a single Cu adatom on Si(100)-(2×1), with one OH and one H on each dimer, and every OH on the same side of the row, unreacted with the surface by DFT (PBEsol) (remark: the same calculation in r2SCAN+rVV10 missed its lab check; an atom lies within the surface) -> energy gain on adsorption of an isolated atom, E(slab) + E(free atom) − E(adatom/slab) 2.64 eV
single Cu adatom on hydroxylated monoclinic HfO2(-111), with 2.3 terminal OH and 2.3 bridging OH per nm², not reacted with the substrate by DFT (PBEsol) (remark: the same calculation in r2SCAN+rVV10 missed its lab check) -> energy gain on adsorption of an isolated atom, E(slab) + E(free atom) − E(adatom/slab) 1.21 eV